With optB88-vdW, we obtain for Hf$_3$Se$_2$Te$_4$ (P-3m1, No. 164) a calculated band gap of 0.00 eV.
With r2SCAN+rVV10, we obtain for Ni7Ge (Fm-3m) (+3.6% biaxial strain in the (001) plane) an atomic volume of 11.0 Å³ per atom.
Calculations on LiMg (P-6m2, No. 187) with SevenNet-l3i5 (machine-learned potential) yield an atomic volume of 21.2 Å³ per atom.
Calculations on CsRbBi$_2$S$_4$ (C2, No. 5) with PBEsol (remark: without LO-TO splitting) yield a highest phonon wavenumber at q = 0 (without LO–TO splitting) of 297 cm⁻¹.
With r2SCAN, we obtain for MoRhCu$_2$ (P4/mmm, No. 123) a density ρ of 10.22 g cm⁻³, a mean nearest-neighbor separation of 2.593 Å, a lattice parameter a of 3.667 Å, a c-axis lattice parameter of 3.939 Å and an average distance from the Mo site to its 12 nearest neighbors of 2.658 Å.
Calculations on Mo2Ru3RhSi2 (I4mm) with PET-OMat-S (machine-learned potential) yield a Voigt–Reuss–Hill shear modulus of 130.4 GPa, a Hill Young's modulus E$_H$ of 334.3 GPa, a largest normal-mode wavenumber at the simulation cell's Brillouin-zone center of 359.8 cm⁻¹, a ν$_{VRH}$ of 0.282, a v$_L$ (polycrystal) of 6.579 km s⁻¹ and a polycrystalline shear wave velocity of 3.626 km s⁻¹.
With r2SCAN, we obtain for Cs$_2$Sb$_2$SeTe$_3$ (P1, No. 1) an enthalpy of formation of -0.68 eV atom⁻¹.
Calculations on Hg$_2$Zn$_4$S$_3$Se$_3$ (P3m1, No. 156) (+2% uniaxial strain along [0001]) with Stillinger-Weber (force field) yield a softest optical mode frequency at q = 0 (negative if unstable) of 29.38 cm⁻¹.
Calculations on PbB2S4 (I422) with LDA (remark: doubtful) yield an effective mass of electrons of 0.67 m_e.
Calculations on Pb2HfNbO6 (R3m) with r2SCAN yield a N(E) within ~0.2 eV of E$_F$ of 0.452 states/eV per atom.
When Fe3Pt (Pm-3m) is measured, the ordered moment is 2.7 μB (ordered fcc, for Fe). Calculations on L12 Fe3Pt (Pm-3m) with HSE06 yield a N(E) within ~0.2 eV of E$_F$ of 0.730 states/eV per atom, a spin polarisation near the Fermi level of -78.13 % and a maximum local spin moment of 3.314 μB.
With optB88-vdW, we obtain for LiGaSeS (I2$_1$2$_1$2$_1$, No. 24) (+1.5% biaxial strain in the (001) plane) a softest optical mode frequency at q = 0 (negative if unstable) of 93.26 cm⁻¹.
With PBEsol, we obtain for ordered Ga$_{0.5}$Al$_{0.5}$N (P3m1, No. 156) (at 3 GPa) an effective mass of electrons of 0.24 m_e.
With HISS, we obtain for SrAuAs (P-6m2, No. 187) a calculated band gap of 0.00 eV.
Calculations on Zn$_3$Ag (P-6m2, No. 187) with r2SCAN yield a density ρ of 8.417 g cm⁻³, a mean nearest-neighbor separation of 2.674 Å, a lattice parameter a of 2.845 Å, a c-axis lattice parameter of 8.557 Å and an average distance from the Zn site to its 12 nearest neighbors of 2.763 Å.
Measurements on unstrained PtS (P42/mmc) find an optical gap of 0.8 eV (300 K, direct). Calculations on PtS (P42/mmc) (+1.5% shear strain between [110] and [001]) with r2SCAN yield a calculated band gap of 0.69 eV.
Calculations on AuAgCl$_6$ (P312, No. 149) (+2.25% shear strain between [0001] and [1-100]) with MACE-MPA-0 (machine-learned potential) yield a softest optical mode frequency at q = 0 (negative if unstable) of 57.46 cm⁻¹.
Calculations on Ba2Ag2PAs (Amm2) with PET-OMat-S (machine-learned potential) yield a largest normal-mode wavenumber at the simulation cell's Brillouin-zone center of 239.5 cm⁻¹.
Calculations on rhombohedral BN (+2% biaxial strain in the (0001) plane, other dimensions held) with r2SCAN+rVV10 yield an elastic strain energy of 23.26 meV/atom and a mean biaxial stress (tension positive) of 20.74 GPa.
Calculations on ordered Ba$_2$Se$_{0.5}$S$_{2.5}$ (Cm, No. 8) with r2SCAN+D3(BJ)-ATM yield a softest optical mode frequency at q = 0 (negative if unstable) of 45.53 cm⁻¹, a mean electronic dielectric constant ε$_∞$ of 5.626 and a n$_∞$ (orientational average) of 2.372.
Calculations on Mo$_6$PtAg (Pm-3, No. 200) with vdW-DF-C09 yield a calculated band gap of 0.00 eV.
With GAM, we obtain for chalcopyrite NaPN$_2$ (I-42d, No. 122) (remark: without LO-TO splitting) a highest phonon wavenumber at q = 0 (without LO–TO splitting) of 1108 cm⁻¹.
With MACE-MPA-0 (machine-learned potential), we obtain for TiMnRhGe (F-43m, No. 216) a softest optical mode frequency at q = 0 (negative if unstable) of 193.2 cm⁻¹.
With DD-r2SCANH, we obtain for monoclinic ZnLiNaSe2 (Cm, No. 8) a calculated band gap of 2.96 eV.